Q: What does DFT-r2SCAN give for an Y-on-Sn substitution in rutile SnO₂ [P4₂/mnm] (charge state -1)?
A: The displacement of Y from the lattice site is 0.00 Å.

Q: What does DFT-r2SCAN give for Y on In's site in ZnInGaO4 [R3m] (ordered model, neutral)?
A: The displacement of Y from the lattice site is 0.14 Å.